DFT results

According to DFT (PBE), α-ZrSi (No. 62) (remark: without LO-TO splitting) has a top zone-centre optical mode of 388 cm⁻¹.
According to DFT (PBE), ordered TlIn0.5Ga0.5Se2 (No. 121) (remark: doubtful) has an ε∞ (isotropic average) of 9.100 and a n∞ (orientational average) of 3.017.
At the DFT (PBE) level, Sn2GeSi (P3m1) (+3% uniaxial strain along [0001], other dimensions held) shows a mean nearest-neighbour (NN) spacing of 2.647 Å, a minimum distance from Ge to its nearest neighbors of 2.583 Å and a maximum distance from Ge to its first-shell neighbors of 2.750 Å.
At the DFT (PBEsol) level, Ag3NbSe4 (No. 44) shows a V/N of 25.0 Å3/atom.
According to DFT-LDA, FeB-type MnB (Pnma) (at 3 GPa) has an electronic density of states near the Fermi level (within about 0.2 eV) of 0.481 states/eV per atom, a DOS spin polarization near EF of 32.05 % and a maximum local spin moment of 1.956 μB.
According to DFT (PBEsol), WCoPtNi (No. 47) (+1.6% biaxial strain in the (001) plane) has an electronic density of states near the Fermi level (within about 0.2 eV) of 1.368 states/eV per atom, a mean Fermi velocity ⟨vF⟩ of 2.184 10⁵ m/s, an elastic strain energy of 7.993 meV atom⁻¹ and a mean in-plane stress (negative in compression) of 6.128 GPa.
At the DFT (PBEsol) level, ordered Ga0.5Al0.5N (No. 6) (-1.5% biaxial strain in the (100) plane) shows a V/N of 8.7 Å3/atom.
According to GW (G0W0 from PBE), 3C-SiC (F-43m) (-1.5% biaxial strain in the (111) plane) has a calculated direct band gap of 5.521 eV. When unstrained SiC (3C, F-43m) is measured, the smallest direct gap is 6.0 eV (298 K).